Calculated properties

perovskite (SrTiO3)_8 containing 2 Sr-site Nd and 2 Ti-site Al (a single unstressed quasi-random cell) was studied in r2SCAN+rVV10 (remark: not checked against measurements), where its energy of formation from the perovskites, 0.75 SrTiO3 + 0.25 NdAlO3 equals 67.3 meV per formula unit.